In (indium) (C2/m, no. 12)
functional: PBEsol
average In-site bond length (6 nearest neighbors): 3.194 Å

BiIn3Se2Te4 (Cm, no. 8)
functional: PBE+D3(BJ)
average In-site bond length (6 nearest neighbors): 2.951 Å

AuInCl4 (C2/m, no. 12)
functional: PBE+D3(BJ)
average In-site bond length (6 nearest neighbors): 2.560 Å

InSbTe3 (Cc, no. 9)
functional: PBE
average In-site bond length (6 nearest neighbors): 3.285 Å

In2BiSbTe4 (C2/m, no. 12)
functional: PBEsol
average In-site bond length (6 nearest neighbors): 3.190 Å

In2Sb2S3Te3 (Cm)
functional: PBE+D3(BJ)
average In-site bond length (6 nearest neighbors): 2.828 Å

Sc3In2N5 (C2/m)
functional: PBE
average In-site bond length (6 nearest neighbors): 2.335 Å

In2Cd3SnO8 (Cm, no. 8)
functional: r2SCAN
average In-site bond length (6 nearest neighbors): 2.261 Å

Li2GaInO4 (C2/m, no. 12)
functional: PBEsol
average In-site bond length (6 nearest neighbors): 2.170 Å

InNbO4 (indium niobate) (P21/c, no. 14)
functional: PBE
average In-site bond length (6 nearest neighbors): 2.262 Å